Calculated properties

crystal	symmetry	functional	result
NbNiRhCu	I-4m2	r2SCAN	interband ε2 at 3 eV 23; interband ε2 at 5 eV 9.8
I4LiNa3	Cmmm	r²SCAN shifted to the HSE06 gap+SOC	direct optical absorption onset E_onset at 1 μm⁻¹ 4.55 eV; calculated onset–gap separation (E_onset − E_gap) 0.03 eV; direct optical absorption onset E_onset at 10 μm⁻¹ 5.53 eV; α at 589 nm (direct transitions only) 0.00 per μm; theoretical maximum power conversion efficiency of a 0.5 μm thick solar cell from direct absorption 0.0 %
CoO2Pt delafossite	-	r²SCAN+U	⟨V_Bader⟩(Co) 7.0 Å³; ⟨V_Bader⟩(Pt) 16.3 Å³; ⟨V_Bader⟩(O) 8.9 Å³
ScZr2Sb2	P4/mbm	r2SCAN	atomic volume 23.0 Å³ per atom
Cs2Bi3	Fmmm	r²SCAN+rVV10	real relative permittivity (n² − k²) at 633 nm 2.9; optical dielectric constant (imaginary part, 633 nm) 6.3
Ca2Pd4ZnSb3	P-4m2	r2SCAN	energy width ΔE of the hyperbolic window 0.00 eV; average interband ε₂ between 800 and 2500 nm 29
AuSe2Sn	R-3m	r²SCAN+rVV10	DOS(EF) 0.45 per eV per atom
CuKSe	Cmcm	r²SCAN+rVV10 shifted to the HSE06 gap	long-wavelength limit of the optical refractive index n∞ 2.12; high-frequency dielectric constant ε∞ 4.49; 589 nm refractive index 2.34; birefringence in the long-wavelength limit 0.524; birefringence at a wavelength of 589 nm 0.886; direct optical absorption onset E_onset at 1 μm⁻¹ 2.62 eV
BiScTeY	R3m	r²SCAN+rVV10	volume-normalised absorption cross-section of a small spherical particle in water over 400–700 nm 12 μm²/μm³; volume-normalised absorption cross-section of a small spherical particle in water over 700–1350 nm 5.9 μm²/μm³
1T-S2V	-	r²SCAN+rVV10	⟨V_Bader⟩(V) 8.6 Å³; ⟨V_Bader⟩(S) 22.1 Å³
RbTlS5	Cm	r²SCAN+rVV10	hole effective mass at 12 degrees from the direction perpendicular to the bc plane 1.2 mₑ; mh* along b 1.3 mₑ; mh at 12° to [001] 3.6 mₑ
Rh8Sn	I4/mmm	r2SCAN	interband ε2 at 0.5 eV 205; interband ε2 at 0.75 eV 109; interband ε2 at 1 eV 74; interband ε2 at 1.25 eV 59; interband ε2 at 1.5 eV 43; interband ε2 at 2 eV 28